Simulation summary

TPSS gives Pt3Pd2Cu (P-3m1) (under an applied pressure of 3 GPa) an electronic DOS in a window of about ±0.2 eV centered on the Fermi energy of 1.483 states/eV per atom.
HSE06 gives Mg4SSe3 (Amm2) ((001)-plane biaxial strain: +1.2%) a calculated bandgap of 3.59 eV.
PBE+U gives Sr3MgV2O9 (P-3m1) a ΔH_f of -2.95 eV per atom.
HISS gives In6GaP7 (R3) a calculated bandgap of 2.05 eV.
LDA predicts that MgZnSe2 (P-6m2) has a calculated bandgap of 0.00 eV.
BLYP gives In3Al4As6Sb (Imm2) a calculated minimum direct band gap of 0.445 eV.
PBEsol gives Li4Ba2SrCaP4 (C2/m) ([100] axis strained uniaxially by +1.5%) (remark: doubtful) an effective mass of electrons of 0.46 m₀.
PBEsol gives CrAg5 (Cmmm) (120° spin spiral) an electronic DOS in a window of about ±0.4 eV centered on the Fermi energy of 0.348 states/eV per atom, a maximum local spin moment of 3.714 Bohr magnetons and an energy relative to the ferromagnetically initialized state of -3.807 meV per Cr atom.